Computed values

Q: What does HSE06 give for the point defect Ti(Al) in Al7BN8 (No. 8) (ordered-alloy cell, site 4b, N coordination number 4, mean interatomic distance to these N atoms 1.90 Å)?
A: The nearest-neighbor Ti-N distance (charge state +1) is 1.87 angstrom, the magnitude of the Ti displacement from its lattice site for defect charge +1 is 0.07 angstrom, the nearest-neighbor Ti-N distance (charge state 0) is 1.96 angstrom, the magnitude of the Ti displacement from its lattice site for defect charge 0 is 0.09 angstrom, the nearest-neighbor Ti-N distance (charge state -1) is 2.01 angstrom and the magnitude of the Ti displacement from its lattice site for defect charge -1 is 0.25 angstrom.

Task: estimate the DD-RSH-CAM result for the point defect Ti(i) in h-BN (No. 194).
Answer: nearest-neighbor Ti-N distance (charge state +2) 2.29 angstrom, nearest-neighbor Ti-N distance (charge state +1) 2.30 angstrom, nearest-neighbor Ti-B distance (charge state 0) 2.25 angstrom and nearest-neighbor Ti-B distance (charge state -1) 2.25 angstrom